1. lead hafnium selenide (PbHfSe<sub>3</sub>) (space group Pm-3m): r2SCAN (remark: doubtful) hole mass (harmonic mean over directions) 0.621 m_e
2. strontium lead chloride (SrPbCl<sub>6</sub>) (space group R-3m), on the lattice of SrPtCl6: rVV10 (remark: doubtful) hole mass (harmonic mean over directions) 0.625 m_e
3. O1-NiO2 (space group P-3m1), +2.25% shear strain between [11-20] and [1-100]: rev-vdW-DF2 (remark: doubtful) hole mass (harmonic mean over directions) 3.199 m_e
4. CdGePSb (space group P1), P1 order with 58% unlike pairs: r2SCAN volume 26.8 Å³/atom
5. molybdenum oxide (MoO<sub>2</sub>) (space group Pa-3): HSE06 magnetic moment 0.67 μB/atom
6. Ti-Ni-Rh compound Ti<sub>3</sub>NiRh<sub>2</sub> (space group P4/mmm): PBEsol reflectance at 589 nm 42.88 %, refractive index at 589 nm 3.223, extinction coefficient at 589 nm 2.176, refractive index at 193 nm 0.849, extinction coefficient at 193 nm 2.443
7. Na<sub>4</sub>Cd<sub>4</sub>P<sub>2</sub>BiSb (space group Pm): PET-MAD-S 1.6 (machine-learned potential) volume 25.0 Å³/atom
8. nickel platinum selenide (NiPt<sub>3</sub>Se<sub>4</sub>) (space group Fmmm): r2SCAN density of states within about 0.2 eV of the Fermi level 0.272 states/eV per atom
9. yttrium tantalum niobium oxide (Y<sub>2</sub>TaNbO<sub>8</sub>) (space group P2): r2SCAN calculated smallest direct gap 4.267 eV
10. Sc2Ti2O7 (space group Fd-3m), at 16 GPa: DD-r²SCANH calculated band gap 4.18 eV
11. Ti-Mn-Co compound TiMnCo<sub>6</sub> (space group P4/mmm), +1.5% biaxial strain in the (001) plane, other dimensions held: v2-sregTM magnetic moment 1.07 μB/atom
12. K<sub>2</sub>TeI<sub>6</sub> (space group R-3): rVV10 volume 42.1 Å³/atom